Simulation summary

the gas-phase dissociative ionization e⁻ + P(iPr)Cl2 → P(iPr)Cl + Cl⁺ + 2 e⁻ | B2GP-PLYP-D3(BJ)//ωB97X-D3(BJ) (remark: not checked against measurements) | thermodynamic threshold energy at 0 K 16.28 eV
gas-phase EI fragmentation Zr(SiH3)Cl3 + e⁻ → [Zr(SiH3)Cl2]⁺ (rearrangement ion) + Cl + 2e⁻ | CCSD(T)//ωB97X-D3(BJ) (remark: not checked against measurements) | thermodynamic threshold energy at 0 K 12.20 eV
gas-phase dissociative electron attachment e⁻ + AlMe2Et → AlMe2 + C2H5⁻ | ωB97M-V//ωB97X-D3(BJ) (remark: not checked against measurements) | thermodynamic threshold energy at 0 K 3.61 eV
ionizing collision of an electron with a free CoO(OH) molecule producing Co(OH) + O⁺ + 2e | CCSD(T)//ωB97X-D3(BJ) (remark: not checked against measurements; some of this molecule's thresholds have a large triples correction) | thermodynamic threshold energy at 0 K 18.19 eV